Relaxed structures from a DFT study of Pt on Zr's site in ZrO2 (P21/c)

They can include metastable forms and reference structures, such as a clean host or a free molecule. Learned potentials proposed many of the starting structures, and made any amorphous part.

A periodic cell (O96PtZr47, charge -4), relaxed in HSE06:
144
Lattice="-4.2917 -10.4497 -5.2508 4.2917 -10.4497 5.2508 -11.1685 5.2249 5.2802" pbc="T T T"
Zr -3.413 -10.23 -3.753
O -4.978 -9.128 -2.676
O -4.488 -6.596 -2.488
O -4.518 -11.782 -2.443
O -2.613 -14.724 -1.853
O -7.798 -9.594 -1.799
O -2.61 -9.535 -1.847
O -2.636 -4.351 -1.817
Zr -6.073 -10.671 -1.491
Zr -6.057 -5.445 -1.515
Zr -3.825 -13.275 -1.091
Zr -8.968 -8.081 -1.096
Zr -3.81 -8.075 -1.081
O -7.275 -12.176 -0.775
O -2.135 -12.126 -0.777
O -7.244 -6.978 -0.799
O -12.396 -6.943 -0.777
O -2.108 -6.945 -0.771
O -2.143 -17.227 -0.641
O -5.385 -14.388 -0.126
O -0.245 -14.364 -0.129
O -10.527 -9.2 -0.108
O -5.387 -9.183 -0.084
O -0.237 -9.139 -0.147
O -10.506 -3.964 -0.121
O -5.39 -3.955 -0.114
O -0.236 -3.976 -0.117
O -0.156 -19.478 0.048
O -10.072 -6.512 0.132
O -4.927 -6.498 0.125
O -4.953 -11.715 0.157
O -3.059 -13.947 0.8
O -8.212 -8.74 0.819
O -3.053 -8.743 0.807
O -13.26 -3.593 0.789
O -8.206 -3.484 0.8
O -3.059 -3.539 0.829
Zr -1.294 -18.054 1.135
Zr -6.521 -12.86 1.11
Zr -1.328 -12.826 1.091
Zr -11.666 -7.61 1.114
Zr -6.498 -7.627 1.107
Zr -1.313 -7.64 1.118
Zr -11.66 -2.394 1.107
Zr -6.5 -2.371 1.121
Zr -1.301 -2.369 1.105
Zr -4.229 -15.451 1.544
Zr 0.919 -15.431 1.518
Zr -9.396 -5.005 1.51
Zr -4.241 -5.005 1.528
Zr 0.918 -4.988 1.513
Zr -4.196 0.244 1.477
Zr -9.433 -10.249 1.56
Zr -4.252 -10.235 1.558
Zr 1.051 -10.201 1.569
O -2.572 -11.354 1.841
O -7.663 -6.096 1.778
O -2.541 -6.14 1.843
O -7.71 -0.885 1.845
O -2.516 -16.502 1.888
O -7.704 -11.352 1.85
O -12.824 -6.13 1.881
O -2.531 -0.893 1.861
O -0.663 -14.37 2.495
O -5.789 -14.324 2.508
O -10.959 -9.068 2.525
O -5.825 -9.108 2.527
O -0.707 -9.139 2.518
O -10.954 -3.88 2.507
O -5.808 -3.883 2.499
O -0.657 -3.881 2.508
O -5.809 1.345 2.508
O -0.289 -11.88 2.708
O -5.357 -6.582 2.734
O -5.326 -17.025 2.769
O -5.379 -11.786 2.774
O -10.531 -11.722 2.826
O -0.224 -6.556 2.755
O -10.486 -6.542 2.762
O -10.519 -1.33 2.76
O -5.382 -1.344 2.774
O 1.873 -8.727 2.93
O -8.61 -4.324 3.345
O -8.592 -14.791 3.447
O -8.65 -9.575 3.438
O -3.486 -9.562 3.437
O -3.494 -4.341 3.431
O -8.65 0.932 3.42
O -3.486 -14.774 3.46
Zr -6.918 -15.903 3.731
Zr -1.722 -10.651 3.714
Zr -6.918 -5.454 3.716
Zr -1.777 -5.448 3.73
Zr -6.952 -0.212 3.743
Zr -12.081 -10.653 3.787
Zr -6.946 -10.681 3.754
Zr -12.067 -5.438 3.756
Zr -12.076 -0.225 3.764
Pt 1.969 -10.389 4.017
Zr -9.825 -2.849 4.125
Zr -9.872 -13.337 4.174
Zr -4.666 -13.262 4.166
Zr 0.474 -13.283 4.172
Zr -4.683 -8.059 4.164
Zr -9.818 -8.035 4.169
Zr 0.508 -8.024 4.197
Zr -4.702 -2.848 4.179
Zr -9.904 2.486 4.155
O -8.061 -7.014 4.351
O 2.187 -12.297 4.531
O -8.132 -12.17 4.481
O -2.97 -12.148 4.47
O -2.962 -6.955 4.454
O -8.144 -1.676 4.464
O -6.23 -9.2 5.146
O -6.243 -3.977 5.107
O -1.114 -9.167 5.151
O -5.774 -6.488 5.316
O -10.917 -11.657 5.418
O -5.795 -11.721 5.395
O -0.669 -11.736 5.396
O -10.956 -6.478 5.366
O -0.664 -6.451 5.391
O -10.931 -1.278 5.407
O -5.82 -1.3 5.429
O -10.809 3.833 5.565
O -8.967 -3.615 5.816
O -9.057 -8.759 6.042
O -3.897 -3.53 6.039
O -9.025 1.672 6.05
O -3.919 -8.717 6.057
O 1.166 -8.55 6.216
Zr -7.319 -7.583 6.38
Zr -2.194 -7.614 6.367
Zr -7.41 -2.429 6.415
Zr -5.127 -10.201 6.815
O -8.543 -6.162 6.829
Zr -5.156 -5.035 6.832
O -8.569 -11.378 7.127
O -3.335 -6.091 7.08
O -8.568 -0.899 7.137
O -6.487 -3.739 7.694
O -6.735 -9.141 7.79
O -6.014 -6.687 7.864

A periodic cell (O96PtZr47, charge -3, net moment 1 μB), relaxed in HSE06:
144
Lattice="-4.2917 -10.4497 -5.2508 4.2917 -10.4497 5.2508 -11.1685 5.2249 5.2802" pbc="T T T"
Zr -3.403 -10.239 -3.743
O -4.987 -9.12 -2.712
O -4.528 -11.764 -2.47
O -4.51 -6.593 -2.499
O -2.625 -9.556 -1.851
O -2.62 -14.749 -1.835
O -7.791 -9.561 -1.795
O -2.668 -4.419 -1.81
Zr -6.079 -10.684 -1.502
Zr -6.061 -5.446 -1.521
Zr -3.829 -13.27 -1.104
Zr -8.973 -8.06 -1.079
Zr -3.819 -8.077 -1.097
O -2.112 -17.375 -0.766
O -2.128 -12.138 -0.782
O -12.356 -6.973 -0.795
O -7.245 -6.955 -0.793
O -2.099 -6.979 -0.796
O -7.28 -12.162 -0.741
O -5.385 -14.389 -0.125
O -0.247 -14.375 -0.127
O -10.516 -9.191 -0.1
O -5.393 -9.184 -0.096
O -0.216 -9.181 -0.123
O -10.505 -3.964 -0.103
O -5.409 -3.969 -0.11
O -0.223 -3.996 -0.125
O -0.125 -19.421 -0.015
O -4.944 -11.718 0.148
O -4.919 -6.5 0.12
O -10.059 -6.499 0.155
O -3.059 -13.944 0.795
O -8.201 -8.717 0.827
O -3.063 -8.747 0.797
O -13.274 -3.567 0.795
O -8.205 -3.486 0.831
O -3.069 -3.543 0.81
Zr -1.338 -18.057 1.119
Zr -6.52 -12.852 1.12
Zr -1.33 -12.827 1.096
Zr -11.661 -7.616 1.117
Zr -6.486 -7.616 1.109
Zr -1.329 -7.639 1.109
Zr -11.646 -2.404 1.126
Zr -6.487 -2.381 1.119
Zr -1.354 -2.358 1.052
Zr -4.245 -15.437 1.534
Zr 0.917 -15.447 1.515
Zr -4.253 -10.235 1.547
Zr -4.246 -5.012 1.53
Zr 0.917 -4.984 1.513
Zr -4.244 0.227 1.549
Zr 1.019 -10.25 1.585
Zr -9.407 -10.222 1.562
Zr -9.396 -5.005 1.55
O -2.528 -16.52 1.84
O -2.55 -11.354 1.847
O -7.663 -6.089 1.812
O -2.533 -6.133 1.837
O -7.689 -0.883 1.836
O -7.69 -11.341 1.86
O -12.815 -6.126 1.879
O -2.643 -0.988 1.938
O -5.793 -14.322 2.519
O -0.667 -14.339 2.496
O -10.953 -9.074 2.534
O -5.817 -9.105 2.52
O -0.746 -9.095 2.51
O -10.953 -3.883 2.533
O -5.804 -3.884 2.51
O -0.651 -3.865 2.499
O -5.819 1.348 2.523
O -5.347 -6.581 2.734
O -5.325 -17.021 2.773
O -5.363 -11.789 2.778
O -0.215 -11.808 2.75
O -10.499 -11.706 2.803
O -0.203 -6.558 2.756
O -10.487 -6.548 2.783
O -10.505 -1.355 2.783
O -5.387 -1.346 2.777
O -8.588 -14.791 3.446
O -3.483 -14.775 3.447
O -8.635 -9.566 3.448
O -3.498 -9.571 3.439
O -3.483 -4.337 3.429
O -8.639 0.895 3.42
O 1.535 -9.544 3.453
O -8.637 -4.347 3.456
Zr -6.91 -15.906 3.74
Zr -1.751 -10.656 3.725
Zr -6.914 -5.457 3.736
Zr -1.767 -5.44 3.725
Zr -6.942 -0.215 3.745
Zr -12.08 -10.661 3.775
Zr -6.921 -10.666 3.757
Zr -12.064 -5.444 3.761
Zr -12.075 -0.234 3.761
Zr -9.805 -13.294 4.137
Zr -9.867 2.438 4.131
Zr -4.669 -13.273 4.177
Zr 0.474 -13.313 4.154
Zr -4.68 -8.054 4.167
Zr 0.456 -8.054 4.159
Zr -9.816 -8.045 4.183
Zr -4.683 -2.851 4.182
Zr -9.826 -2.839 4.193
O 2.206 -12.378 4.394
O -8.065 -7.01 4.391
O -8.098 -12.165 4.478
O -2.957 -12.166 4.472
O -2.954 -6.954 4.451
O -8.116 -1.711 4.467
Pt 3.093 -10.583 4.628
O -6.222 -9.193 5.148
O -1.107 -9.182 5.146
O -6.252 -3.959 5.12
O -5.774 -6.477 5.317
O -10.942 -11.659 5.41
O -5.78 -11.723 5.403
O -0.63 -11.719 5.385
O -10.959 -6.5 5.392
O -0.658 -6.458 5.392
O -10.939 -1.285 5.41
O -5.784 -1.269 5.41
O -10.681 3.756 5.553
O -3.902 -3.526 6.048
O -8.998 1.645 6.046
O -9.066 -8.751 6.068
O -3.913 -8.717 6.061
O 1.174 -8.656 6.129
O -9.06 -3.465 6.086
Zr -7.331 -7.575 6.399
Zr -2.203 -7.602 6.368
Zr -7.335 -2.378 6.396
Zr -5.118 -10.215 6.806
Zr -5.161 -5.035 6.839
O -8.551 -6.136 6.882
O -8.553 -11.373 7.106
O -3.331 -6.08 7.076
O -8.55 -0.898 7.14
O -6.503 -3.72 7.704
O -6.726 -9.158 7.782
O -5.99 -6.706 7.851

A periodic cell (O96PtZr47, charge -1, net moment 1 μB), relaxed in HSE06:
144
Lattice="-4.2917 -10.4497 -5.2508 4.2917 -10.4497 5.2508 -11.1685 5.2249 5.2802" pbc="T T T"
Zr -3.392 -10.284 -3.764
O -4.944 -9.116 -2.776
O -4.491 -6.579 -2.5
O -4.518 -11.774 -2.438
O -2.611 -14.768 -1.839
O -2.616 -9.563 -1.843
O -7.772 -9.541 -1.829
O -2.624 -4.361 -1.842
Zr -6.067 -10.673 -1.507
Zr -6.042 -5.442 -1.519
Zr -3.82 -13.284 -1.099
Zr -8.957 -8.056 -1.085
Zr -3.807 -8.079 -1.118
O -2.105 -17.396 -0.792
O -7.264 -12.153 -0.766
O -2.103 -12.17 -0.785
O -12.398 -6.943 -0.768
O -7.251 -6.931 -0.777
O -2.103 -6.949 -0.794
O -0.203 -19.752 -0.202
O -5.378 -14.403 -0.115
O -0.214 -14.417 -0.128
O -10.515 -9.178 -0.107
O -5.376 -9.177 -0.126
O -0.231 -9.185 -0.125
O -10.529 -3.961 -0.104
O -5.383 -3.953 -0.121
O -0.22 -4.002 -0.124
O -10.067 -6.496 0.147
O -4.921 -6.496 0.131
O -4.933 -11.721 0.16
O -3.045 -13.967 0.796
O -8.187 -8.735 0.804
O -3.052 -8.743 0.787
O -13.367 -3.525 0.803
O -8.2 -3.511 0.806
O -3.05 -3.534 0.798
Zr -1.341 -18.09 1.092
Zr -6.492 -12.84 1.12
Zr -1.339 -12.847 1.11
Zr -11.64 -7.625 1.119
Zr -6.486 -7.611 1.112
Zr -1.353 -7.606 1.104
Zr -11.659 -2.399 1.116
Zr -6.485 -2.392 1.107
Zr -1.334 -2.359 1.079
Zr -4.235 -15.455 1.538
Zr 0.908 -15.465 1.523
Zr -4.245 -10.227 1.537
Zr 0.858 -10.206 1.514
Zr -9.398 -5.005 1.548
Zr -4.251 -4.995 1.52
Zr 0.908 -4.994 1.519
Zr -4.241 0.222 1.531
Zr -9.396 -10.224 1.552
O -2.524 -16.583 1.836
O -2.543 -11.355 1.845
O -2.544 -6.127 1.843
O -7.688 -0.89 1.84
O -7.69 -11.351 1.861
O -12.805 -6.124 1.868
O -7.686 -6.125 1.854
O -2.549 -0.896 1.859
O -5.797 -14.333 2.515
O -0.651 -14.34 2.489
O -10.953 -9.093 2.528
O -5.807 -9.107 2.514
O -0.691 -9.099 2.496
O -10.961 -3.878 2.527
O -5.809 -3.881 2.501
O -0.649 -3.879 2.507
O -5.812 1.345 2.513
O -0.218 -11.786 2.749
O -5.348 -17.019 2.764
O -5.361 -11.793 2.778
O -10.502 -11.73 2.784
O -10.489 -6.563 2.784
O -5.361 -6.57 2.774
O -0.215 -6.561 2.755
O -10.512 -1.338 2.777
O -5.363 -1.34 2.758
O -8.594 -14.766 3.423
O -3.47 -14.778 3.425
O -3.481 -9.551 3.428
O -8.615 -9.534 3.434
O 1.583 -9.539 3.424
O -8.628 -4.324 3.433
O -3.478 -4.319 3.417
O -8.634 0.912 3.428
Zr -6.919 -15.906 3.746
Zr -1.769 -10.677 3.738
Zr -12.081 -5.455 3.747
Zr -6.922 -5.449 3.748
Zr -1.773 -5.434 3.728
Zr -6.935 -0.199 3.731
Zr -12.074 -10.676 3.755
Zr -6.924 -10.679 3.755
Zr -12.075 -0.23 3.758
Zr -9.836 -13.314 4.159
Zr -4.675 -13.289 4.169
Zr 0.536 -13.261 4.163
Zr -9.821 -8.058 4.179
Zr -4.675 -8.061 4.168
Zr 0.458 -8.04 4.166
Zr -9.831 -2.836 4.175
Zr -4.676 -2.833 4.153
Zr -9.872 2.441 4.21
O -8.123 -12.166 4.483
O -2.971 -12.164 4.471
O 2.207 -12.227 4.486
O -8.118 -6.93 4.504
O -2.968 -6.933 4.472
O -8.128 -1.705 4.461
O -1.103 -9.177 5.135
O -6.227 -3.961 5.106
O -6.241 -9.181 5.154
O -10.947 -11.754 5.404
O -5.792 -11.724 5.402
O -0.639 -11.714 5.383
O -10.946 -6.498 5.408
O -5.788 -6.503 5.418
O -0.64 -6.487 5.387
O -10.94 -1.293 5.41
O -5.789 -1.26 5.387
O -10.779 3.758 5.609
O -3.891 -3.519 6.035
O -9.055 -8.744 6.069
O -3.909 -8.734 6.053
O 1.224 -8.719 6.054
O -9.054 -3.525 6.062
O -9.01 1.657 6.052
Zr -7.346 -7.621 6.398
Zr -2.201 -7.615 6.366
Zr -7.354 -2.35 6.351
Zr -5.104 -10.221 6.81
Zr -5.095 -4.991 6.792
O -8.547 -11.355 7.105
O -8.607 -6.158 7.104
O -3.392 -6.13 7.107
O -8.56 -0.909 7.123
O -6.549 -3.734 7.675
O -6.671 -9.079 7.786
O -6.232 -6.486 8.075
Pt -7.861 -5.291 8.73

A periodic cell (O96PtZr47, charge +1, net moment 1 μB), relaxed in HSE06:
144
Lattice="-4.2917 -10.4497 -5.2508 4.2917 -10.4497 5.2508 -11.1685 5.2249 5.2802" pbc="T T T"
Zr -3.386 -10.294 -3.738
O -4.94 -9.108 -2.775
O -4.494 -6.555 -2.49
O -4.516 -11.784 -2.414
O -2.577 -4.227 -1.872
O -2.604 -14.785 -1.827
O -2.617 -9.561 -1.831
O -7.766 -9.545 -1.842
Zr -6.068 -10.663 -1.498
Zr -6.071 -5.465 -1.509
Zr -3.804 -13.297 -1.068
Zr -8.965 -8.062 -1.082
Zr -3.806 -8.069 -1.113
O -2.113 -17.39 -0.773
O -2.1 -12.175 -0.776
O -7.267 -12.146 -0.767
O -7.26 -6.94 -0.767
O -2.122 -6.904 -0.785
O -12.41 -6.928 -0.747
O -0.219 -19.827 -0.215
O -5.377 -14.413 -0.102
O -0.213 -14.429 -0.118
O -10.518 -9.178 -0.106
O -5.372 -9.174 -0.124
O -0.251 -9.171 -0.131
O -10.542 -3.958 -0.102
O -0.24 -3.973 -0.112
O -5.365 -3.937 -0.139
O -10.072 -6.498 0.144
O -4.933 -6.474 0.142
O -4.935 -11.722 0.169
O -3.01 -3.453 0.7
O -3.042 -13.972 0.811
O -8.187 -8.753 0.802
O -3.051 -8.723 0.792
O -13.393 -3.521 0.816
O -8.195 -3.514 0.802
Zr -1.361 -18.079 1.112
Zr -6.492 -12.841 1.124
Zr -1.346 -12.839 1.102
Zr -11.629 -7.631 1.127
Zr -6.485 -7.608 1.123
Zr -1.358 -7.591 1.102
Zr -11.667 -2.392 1.124
Zr -6.499 -2.378 1.115
Zr -1.257 -2.389 1.178
Zr 0.903 -15.461 1.521
Zr -9.388 -10.238 1.542
Zr -4.246 -10.222 1.536
Zr 0.831 -10.195 1.481
Zr -9.398 -5.005 1.545
Zr -4.222 -4.961 1.512
Zr 0.921 -5.011 1.529
Zr -4.237 0.217 1.532
Zr -4.253 -15.456 1.55
O -2.527 -11.34 1.842
O -2.536 -6.092 1.836
O -2.517 -0.901 1.813
O -2.543 -16.599 1.858
O -7.695 -11.369 1.871
O -12.811 -6.134 1.88
O -7.691 -6.13 1.862
O -7.695 -0.898 1.853
O -5.813 -14.335 2.522
O -0.656 -14.328 2.514
O -10.954 -9.134 2.528
O -5.807 -9.103 2.519
O -0.657 -9.092 2.503
O -10.966 -3.881 2.525
O -5.8 -3.873 2.498
O -0.633 -3.871 2.527
O -5.81 1.343 2.515
O -0.198 -11.782 2.748
O -5.373 -17.014 2.767
O -10.518 -11.849 2.761
O -5.359 -11.792 2.781
O -10.494 -6.581 2.777
O -5.352 -6.551 2.778
O -0.224 -6.553 2.763
O -10.53 -1.329 2.777
O -5.359 -1.333 2.752
O -8.64 -14.756 3.398
O -3.479 -14.779 3.429
O -8.625 -9.554 3.433
O -3.474 -9.539 3.423
O 1.651 -9.499 3.381
O -8.627 -4.316 3.424
O -3.453 -4.275 3.382
O -8.629 0.912 3.432
Zr -1.778 -10.662 3.738
Zr -12.08 -5.455 3.744
Zr -6.928 -5.446 3.744
Zr -1.781 -5.437 3.742
Zr -6.93 -0.201 3.739
Zr -6.927 -15.901 3.753
Zr -12.068 -10.695 3.752
Zr -6.929 -10.689 3.756
Zr -12.076 -0.213 3.761
Zr 0.422 -13.293 4.121
Zr -9.845 -13.328 4.191
Zr -4.68 -13.286 4.173
Zr -9.823 -8.072 4.168
Zr -4.678 -8.057 4.163
Zr 0.456 -8.021 4.178
Zr -9.841 -2.833 4.161
Zr -4.68 -2.821 4.158
Zr -9.845 2.418 4.232
O 2.351 -11.912 4.386
O -8.141 -12.172 4.499
O -2.962 -12.158 4.475
O -8.122 -6.931 4.502
O -2.977 -6.918 4.479
O -8.139 -1.701 4.48
O -1.099 -9.177 5.138
O -6.233 -3.958 5.14
O -6.249 -9.18 5.155
O -10.954 -11.77 5.408
O -5.802 -11.724 5.406
O -0.61 -11.72 5.365
O -10.943 -6.491 5.403
O -5.791 -6.514 5.434
O -0.637 -6.502 5.393
O -10.946 -1.277 5.407
O -5.8 -1.268 5.383
O -10.783 3.737 5.641
O -3.907 -8.743 6.045
O 1.233 -8.736 6.037
O -9.075 -3.534 6.034
O -3.904 -3.53 6.036
O -9.054 -8.744 6.052
O -9.005 1.641 6.055
Zr -7.383 -2.378 6.337
Zr -7.347 -7.655 6.368
Zr -2.206 -7.626 6.37
Zr -5.104 -10.22 6.81
Zr -5.089 -5.011 6.786
O -8.567 -11.344 7.124
O -8.582 -6.128 7.107
O -3.424 -6.147 7.117
O -8.568 -0.932 7.13
O -6.655 -9.066 7.788
O -6.789 -3.925 7.759
O -6.279 -6.472 8.131
Pt -7.86 -5.306 8.734

A periodic cell (O96PtZr47, charge +2, net moment 2 μB), relaxed in HSE06:
144
Lattice="-4.2917 -10.4497 -5.2508 4.2917 -10.4497 5.2508 -11.1685 5.2249 5.2802" pbc="T T T"
Zr -3.366 -10.326 -3.704
O -4.929 -9.105 -2.808
O -4.507 -6.546 -2.482
O -4.516 -11.79 -2.405
O -7.758 -9.538 -1.858
O -2.573 -4.213 -1.881
O -2.604 -14.801 -1.819
O -2.617 -9.575 -1.823
Zr -6.068 -10.66 -1.502
Zr -6.081 -5.458 -1.493
Zr -3.801 -13.304 -1.058
Zr -8.964 -8.063 -1.086
Zr -3.806 -8.068 -1.115
O -2.102 -17.422 -0.781
O -2.095 -12.186 -0.773
O -7.265 -12.138 -0.773
O -7.263 -6.941 -0.768
O -2.125 -6.903 -0.784
O -12.424 -6.924 -0.74
O -5.38 -14.42 -0.093
O -0.213 -14.442 -0.116
O -10.519 -9.175 -0.108
O -5.368 -9.174 -0.136
O -0.251 -9.18 -0.128
O -10.557 -3.958 -0.098
O -0.244 -3.984 -0.102
O -5.375 -3.94 -0.135
O -10.077 -6.499 0.14
O -4.935 -6.476 0.146
O -4.931 -11.723 0.17
O -3.01 -3.461 0.694
O -3.046 -13.975 0.819
O -8.183 -8.757 0.793
O -3.048 -8.724 0.788
O -13.437 -3.53 0.797
O -8.204 -3.512 0.803
Zr -1.391 -18.04 1.141
Zr -6.486 -12.832 1.122
Zr -1.349 -12.845 1.106
Zr -11.62 -7.64 1.126
Zr -6.486 -7.607 1.124
Zr -1.357 -7.595 1.104
Zr -11.671 -2.398 1.13
Zr -6.507 -2.378 1.116
Zr -1.256 -2.412 1.197
Zr 0.898 -15.465 1.524
Zr -9.384 -10.238 1.535
Zr -4.24 -10.221 1.532
Zr 0.833 -10.208 1.468
Zr -9.401 -5.007 1.544
Zr -4.223 -4.967 1.516
Zr 0.92 -5.027 1.536
Zr -4.239 0.211 1.528
Zr -4.274 -15.448 1.556
O -2.521 -11.337 1.84
O -2.536 -6.098 1.841
O -2.512 -0.907 1.795
O -2.561 -16.595 1.865
O -7.695 -11.372 1.87
O -12.81 -6.148 1.894
O -7.69 -6.128 1.857
O -7.699 -0.897 1.853
O -5.825 -14.33 2.527
O -0.665 -14.335 2.519
O -10.955 -9.139 2.528
O -5.805 -9.106 2.517
O -0.629 -9.096 2.511
O -10.977 -3.882 2.525
O -5.8 -3.872 2.496
O -0.63 -3.88 2.539
O -5.808 1.341 2.514
O -0.194 -11.789 2.745
O -5.358 -1.331 2.744
O -5.38 -17.012 2.765
O -10.51 -11.839 2.753
O -5.355 -11.788 2.782
O -10.493 -6.586 2.774
O -5.354 -6.55 2.784
O -0.224 -6.558 2.765
O -10.54 -1.327 2.776
O -8.646 -14.752 3.387
O -3.491 -14.778 3.432
O -8.621 -9.556 3.426
O -3.467 -9.532 3.418
O 1.682 -9.54 3.382
O -8.634 -4.318 3.422
O -3.449 -4.272 3.378
O -8.63 0.909 3.435
Zr -12.068 -10.699 3.749
Zr -6.915 -10.676 3.747
Zr -1.78 -10.668 3.736
Zr -6.932 -5.444 3.741
Zr -1.783 -5.439 3.742
Zr -6.928 -0.199 3.734
Zr -6.931 -15.904 3.756
Zr -12.071 -5.465 3.754
Zr -12.083 -0.215 3.762
Zr 0.4 -13.304 4.123
Zr -4.678 -2.816 4.145
Zr -9.803 -13.285 4.166
Zr -4.688 -13.283 4.177
Zr -9.826 -8.081 4.159
Zr -4.674 -8.056 4.163
Zr 0.444 -8.019 4.182
Zr -9.846 -2.834 4.159
Zr -9.838 2.397 4.256
O 2.358 -11.898 4.404
O -8.136 -12.172 4.493
O -2.966 -12.158 4.475
O -8.127 -6.935 4.495
O -2.979 -6.913 4.488
O -8.145 -1.7 4.474
O -11.394 -14.699 4.968
O -1.095 -9.181 5.139
O -6.228 -3.953 5.129
O -6.251 -9.175 5.154
O -10.964 -11.793 5.41
O -5.816 -11.723 5.41
O -0.611 -11.726 5.36
O -10.938 -6.5 5.402
O -5.801 -6.512 5.449
O -0.625 -6.516 5.388
O -10.948 -1.286 5.408
O -5.801 -1.265 5.372
O -10.784 3.722 5.657
O -9.053 -8.756 6.041
O 1.253 -8.756 6.016
O -3.907 -8.747 6.044
O -9.073 -3.542 6.032
O -3.897 -3.525 6.024
O -9.003 1.629 6.058
Zr -7.363 -7.666 6.347
Zr -7.387 -2.372 6.317
Zr -2.209 -7.632 6.372
Zr -5.107 -10.219 6.813
Zr -5.067 -4.995 6.76
O -8.578 -11.355 7.124
O -3.431 -6.153 7.121
O -8.575 -6.128 7.117
O -8.568 -0.939 7.132
O -6.776 -3.911 7.742
O -6.651 -9.042 7.793
O -6.305 -6.423 8.177
Pt -7.821 -5.277 8.728

A periodic cell (O96PtZr47, charge +1, net moment 1 μB), relaxed in HSE06:
144
Lattice="-4.2917 -10.4497 -5.2508 4.2917 -10.4497 5.2508 -11.1685 5.2249 5.2802" pbc="T T T"
Zr -3.386 -10.296 -3.74
O -4.94 -9.11 -2.777
O -4.494 -6.557 -2.492
O -4.516 -11.786 -2.416
O -2.577 -4.229 -1.874
O -2.604 -14.788 -1.829
O -2.617 -9.563 -1.833
O -7.766 -9.547 -1.844
Zr -6.068 -10.665 -1.5
Zr -6.071 -5.467 -1.511
Zr -3.804 -13.299 -1.07
Zr -8.965 -8.064 -1.084
Zr -3.806 -8.071 -1.115
O -2.113 -17.392 -0.775
O -2.1 -12.178 -0.778
O -7.267 -12.148 -0.769
O -7.26 -6.943 -0.769
O -2.122 -6.906 -0.787
O -12.41 -6.93 -0.749
O -0.219 -19.829 -0.217
O -5.377 -14.415 -0.104
O -0.213 -14.431 -0.12
O -10.518 -9.18 -0.108
O -5.372 -9.176 -0.126
O -0.251 -9.173 -0.133
O -10.542 -3.96 -0.104
O -0.24 -3.975 -0.114
O -5.365 -3.939 -0.141
O -10.072 -6.5 0.142
O -4.933 -6.476 0.14
O -4.935 -11.724 0.167
O -3.01 -3.455 0.698
O -3.042 -13.974 0.81
O -8.187 -8.755 0.8
O -3.051 -8.725 0.791
O -13.394 -3.524 0.814
O -8.195 -3.516 0.8
Zr -1.361 -18.081 1.11
Zr -6.492 -12.843 1.122
Zr -1.346 -12.841 1.1
Zr -11.629 -7.634 1.125
Zr -6.485 -7.61 1.121
Zr -1.358 -7.593 1.1
Zr -11.667 -2.394 1.122
Zr -6.499 -2.381 1.113
Zr -1.257 -2.391 1.176
Zr -4.253 -15.459 1.549
Zr 0.903 -15.463 1.519
Zr -9.388 -10.24 1.54
Zr -4.246 -10.224 1.534
Zr 0.831 -10.197 1.479
Zr -9.398 -5.007 1.543
Zr -4.222 -4.963 1.51
Zr 0.921 -5.014 1.527
Zr -4.238 0.215 1.53
O -2.527 -11.342 1.84
O -2.536 -6.094 1.834
O -2.516 -0.903 1.811
O -2.543 -16.601 1.856
O -7.695 -11.371 1.868
O -12.811 -6.137 1.878
O -7.691 -6.132 1.86
O -7.695 -0.901 1.851
O -5.813 -14.337 2.52
O -0.656 -14.33 2.512
O -10.954 -9.136 2.526
O -5.807 -9.106 2.517
O -0.657 -9.095 2.501
O -10.966 -3.883 2.523
O -5.8 -3.875 2.496
O -0.633 -3.874 2.525
O -5.81 1.341 2.513
O -0.198 -11.784 2.746
O -5.373 -17.016 2.765
O -10.518 -11.851 2.759
O -5.359 -11.794 2.779
O -10.494 -6.583 2.775
O -5.352 -6.553 2.776
O -0.224 -6.555 2.761
O -10.53 -1.331 2.775
O -5.359 -1.336 2.75
O -8.64 -14.758 3.396
O -3.479 -14.781 3.427
O -8.625 -9.557 3.431
O -3.474 -9.542 3.421
O 1.65 -9.501 3.379
O -8.627 -4.318 3.422
O -3.453 -4.278 3.38
O -8.629 0.91 3.43
Zr -1.778 -10.665 3.736
Zr -12.08 -5.457 3.742
Zr -6.928 -5.449 3.742
Zr -1.781 -5.44 3.74
Zr -6.93 -0.203 3.737
Zr -6.927 -15.903 3.751
Zr -12.068 -10.697 3.75
Zr -6.929 -10.691 3.754
Zr -12.076 -0.215 3.759
Zr 0.422 -13.295 4.119
Zr -9.845 -13.33 4.189
Zr -4.68 -13.288 4.171
Zr -9.823 -8.074 4.166
Zr -4.678 -8.059 4.161
Zr 0.456 -8.023 4.176
Zr -9.842 -2.835 4.159
Zr -4.68 -2.823 4.156
Zr -9.845 2.416 4.23
O 2.351 -11.914 4.384
O -8.141 -12.174 4.497
O -2.962 -12.16 4.473
O -8.122 -6.933 4.5
O -2.977 -6.92 4.477
O -8.139 -1.703 4.478
O -1.099 -9.18 5.136
O -6.233 -3.961 5.138
O -6.249 -9.182 5.153
O -10.954 -11.772 5.406
O -5.802 -11.727 5.404
O -0.61 -11.722 5.363
O -10.943 -6.493 5.401
O -5.791 -6.516 5.432
O -0.637 -6.504 5.391
O -10.945 -1.28 5.405
O -5.8 -1.27 5.381
O -10.783 3.735 5.639
O -3.907 -8.745 6.043
O 1.233 -8.738 6.035
O -9.075 -3.537 6.033
O -3.904 -3.532 6.034
O -9.054 -8.746 6.05
O -9.005 1.639 6.054
Zr -7.383 -2.38 6.335
Zr -7.347 -7.657 6.367
Zr -2.206 -7.629 6.368
Zr -5.104 -10.223 6.808
Zr -5.089 -5.013 6.784
O -8.567 -11.346 7.122
O -8.582 -6.13 7.105
O -3.424 -6.149 7.115
O -8.568 -0.935 7.128
O -6.655 -9.069 7.786
O -6.788 -3.927 7.756
O -6.278 -6.474 8.129
Pt -7.86 -5.308 8.732
